First-principles data

AlCuPt2(100) surface in I4/mmm, 9.9-Å-thick slab by DFT-LDA -> density of states N(E) averaged over approximately EF ± 0.2 eV 0.369 states/eV per atom
FeAgAsO4 in I-4 by r2SCAN meta-GGA -> maximum local spin moment 3.510 Bohr magnetons